DFT results

m-ZrO2 (001) slab in vacuum (P21/c, 6 cation layers), 2×1 cell, bare, doped with 1 Mg for Zr and 1 O vacancy per 54 Å² cell, dopants in the outermost cation layer | r2SCAN on r2SCAN+rVV10 geometries (remark: the same calculation in r2SCAN+rVV10 missed its lab check; the doped film is only metastable with the dopants in the middle) | Mg segregation energy relative to the central layer of the film, negative for favorable segregation: -1.373 eV per Mg